rev-vdW-DF2 on r²SCAN+rVV10 geometries gives one HF molecule on free-standing graphene with a six-atom hole (one ring) whose 6 rim atoms are replaced by O (remark: r2SCAN+rVV10 missed its lab check on the few such cases measured; partly strain, at r2SCAN+rVV10's lattice constant; only a gas that has settled in a well meets a barrier) a permeation TS energy (gas-phase reference) of -0.084 eV.
rev-vdW-DF2 on r²SCAN+rVV10 geometries predicts that one H2 molecule on free-standing monolayer h-BN with a divacancy (remark: r2SCAN+rVV10 missed its lab check on the few such cases measured; bonds of the sheet break open; one such state, which may not be the lowest) has an energy relative to the free gas (dissociated and chemisorbed) of -3.60 eV.